Simulation summary

Calculations on tBuCOOH adsorbed on amorphous SiO2 with 4.1 Si-CH3 per nm² (molecularly adsorbed at 0.69 per nm²) with r2SCAN+rVV10 (remark: one small patch, and a learned potential made the glass; at best metastable, as a reacted form is lower in r2SCAN+rVV10) yield a shortest hydrogen-to-acceptor distance, O-H···O, with the H from the adsorbate of 1.82 Å, a largest adsorption-induced change in C-O bond length of -0.018 Å and a largest adsorption-induced change in O-H bond length of 0.014 Å.

With PBEsol, we obtain for a Mo self-adatom on Mo(110) with 25 at.% Co in the outermost layer (remark: the added element's arrangement is assumed) a minimum adatom–Co distance in the ground-state adsorption geometry of 2.25 Å, a had at the global-minimum site (zero at the clean surface's outermost atom) of 1.41 Å, a Bader charge at the most stable site of 0.00 e and a magnitude of the Hirshfeld atomic spin population N↑ − N↓ of the adatom at the minimum-energy site of 0.03 Bohr magnetons.

With transition-state theory on HSE06-D3(BJ)//r2SCAN+rVV10, we obtain for RuO4 adsorbed on amorphous TiO2 with 4.1 OH per nm² (1.46 nm² cell) (remark: not checked against measurements; one patch of a glass that a learned potential made) an activation energy for molecular desorption from the Arrhenius equation at 250 °C of 0.49 eV, a base-10 logarithm of the rate constant for desorption of the intact molecule in s⁻¹ at 150 °C of 10.3, a base-10 logarithm of the rate constant for desorption of the intact molecule in s⁻¹ at 250 °C of 11.4, a base-10 logarithm of the rate constant for desorption of the intact molecule in s⁻¹ at 350 °C of 12.2 and a base-10 logarithm of the rate constant for desorption of the intact molecule in s⁻¹ at 450 °C of 12.7.

Calculations on an O atom (bonded to 1 In and 2 Zn; 2.80 Å from the defect) at interstitial H (charge -1; as H on metal; nearest metals Zn at 1.8 Å, In at 1.9 Å, Zn at 2.7 Å, Ga at 2.7 Å and In at 2.8 Å) in InGaZnO4 (amorphous, low density, 5.24 g/cm³) with LAK on r2SCAN geometries (remark: such values missed their lab check; a learned potential made the glass; usually not the lowest form at this charge; includes a lasting rearrangement of the glass) yield a C_Q(¹⁷O) of 4.18 MHz.

With r2SCAN ΔSCF on r2SCAN+rVV10 geometries, we obtain for a Si atom (bonded to N and 3 C) of intact adsorbed SiMe3(NMe2) on fluorinated (-111) surface of monoclinic HfO2 with 18.3 F atoms per nm² (adsorbed at a surface density of 0.76 × 10¹⁴ per cm²) (remark: its lab check passed, but had no case like this; the surface is metastable, as it has a lower form; a bond of the surface opens) a Si 2p3/2 core-electron binding energy (CEBE) from the adsorbate-free substrate's vacuum level on a scale anchored to one measured line of 108.09 eV.

Calculations on the fourth transition state in the aqueous cleavage of the Si-N bond of Si(NH2)2F-NHSiH3 (a cluster model of silicon nitride) by H2SO4 (3 further explicit waters, etchant at 1 mol/L, its parts already together, associative path; at this point: Si-O forms) with B3LYP-D4/C-PCM yield a Si–N(leaving group) distance of 1.764 Å, an abs(ν_imag) of 63 cm^-1, a length of the forming Si–O bond of 2.251 Å and a forming bond–leaving group bond angle of 174 deg.

Calculations on (dimethylamino)trimethylsilane adsorbed on (0001)-oriented Ru with a (2×2) superstructure of hcp-bound O (one O per four surface Ru atoms) (A = 1.01 nm² per cell) with RPBE//r2SCAN+rVV10 (remark: not checked against measurements) yield an E_ads of the molecule (negative = bound) of 0.75 eV.

With PBEsol on HSE06 geometries, we obtain for interstitial Ge in diamond cubic Si (space group Fd-3m) (charge +1, spin 1/2, about C3v symmetry, nucleus: Si with 4 Si at 2.36 Å, 6.75 Å from the atom with the most spin) (remark: this charge is never the stable one; probably depends on the cell's size; the isotropic part lacks core polarization) an isotropic HFCC of ²⁹Si of -15.7 MHz and a b(²⁹Si) (A∥ = a + 2b) of -0.34 MHz.